Calculated properties

At the r²SCAN level, an O atom (bonded to 1 Ga and 2 Zn; 2.79 Å from the defect) at interstitial H (charge -1; as H on metal; nearest metals Ga at 1.6 Å, Zn at 2.4 Å, Ga at 3.3 Å, Zn at 3.4 Å and Zn at 3.5 Å) in low-density a-InGaZnO4 model with ρ = 4.75 g·cm⁻³ (remark: such values missed their lab check; a learned potential made the glass; usually not the lowest form at this charge) shows a nuclear quadrupole coupling constant C_Q of ¹⁷O of 4.05 MHz and a quadrupolar asymmetry parameter ηQ of 0.62.

At the r²SCAN level, an O atom (bonded to 1 In and 2 Ga; 3.91 Å from the defect) at interstitial H (charge +1; as a hydroxyl; nearest metals Zn at 2.2 Å, Zn at 2.4 Å, Ga at 2.4 Å, Zn at 2.5 Å and Zn at 2.5 Å) in amorphous multicomponent oxide with In, Ga and Zn cations in a mole ratio of 1:3:2 (remark: such values missed their lab check; a learned potential made the glass) shows a nuclear quadrupole coupling constant C_Q of ¹⁷O of 5.17 MHz and a quadrupolar asymmetry parameter ηQ of 0.55.

According to HSE06 on r²SCAN geometries, an O atom (bonded to 3 In and 1 Zn; 2.76 Å from the defect) at an O vacancy holding one H (charge +1; as H on metal; the missing O was bonded to 3 In and 1 Zn; nearest metals Zn at 1.8 Å, In at 2.1 Å, In at 2.5 Å, In at 2.6 Å and Zn at 3.6 Å) in amorphous multicomponent oxide with In, Ga and Zn cations in a mole ratio of 3:1:2 (remark: such values missed their lab check; a learned potential made the glass; the sign means little, as η is near 1) has a nuclear quadrupole coupling constant C_Q of ¹⁷O of -1.94 MHz.

According to r²SCAN, an O atom (bonded to 1 In and 3 Zn; 2.52 Å from the defect) at an O vacancy holding two H (charge 0; as two H on metals; the missing O was bonded to 2 In and 2 Zn; nearest metals Zn at 1.9 Å, In at 2.1 Å, In at 2.2 Å, Zn at 3.0 Å and Zn at 3.3 Å) in amorphous oxide of In and Zn in the atomic ratio 1:2 (remark: such values missed their lab check; a learned potential made the glass) has a nuclear quadrupole coupling constant C_Q of ¹⁷O of -2.07 MHz and a quadrupolar asymmetry parameter ηQ of 0.73.

At the HSE06 on r²SCAN geometries level, an O atom (bonded to 1 In, 2 Ga and 1 Zn; to 2 Ga and 1 Zn without the defect; 3.06 Å from the defect) at an O vacancy (charge 0; the missing O was bonded to 2 In and 1 Ga; nearest metals Ga at 1.6 Å, In at 1.9 Å, In at 2.6 Å, In at 3.5 Å and In at 3.7 Å) in amorphous multicomponent oxide with In, Ga and Zn cations in a mole ratio of 3:1:1 (remark: such values missed their lab check; a learned potential made the glass; it may ionize in a larger cell; the sign means little, as η is near 1) shows a nuclear quadrupole coupling constant C_Q of ¹⁷O of 3.11 MHz.

At the LAK on r²SCAN geometries level, an O atom (bonded to 1 In and 3 Zn at 1.91 to 2.19 Å) in amorphous multicomponent oxide with In, Ga and Zn cations in a mole ratio of 2:1:1 (defect-free, quenched sample 7) (remark: such values missed their lab check; a learned potential made the glass) shows a nuclear quadrupole coupling constant C_Q of ¹⁷O of 3.15 MHz.

According to HSE06 on r²SCAN geometries, an O atom (bonded to 2 In and 2 Zn; 2.95 Å from the defect) at interstitial H (charge +1; as a hydroxyl; nearest metals Zn at 2.5 Å, Zn at 2.6 Å, Ga at 2.7 Å, In at 2.7 Å and In at 2.9 Å) in amorphous multicomponent oxide with In, Ga and Zn cations in a mole ratio of 2:2:1 (remark: such values missed their lab check; a learned potential made the glass) has a nuclear quadrupole coupling constant C_Q of ¹⁷O of -2.96 MHz.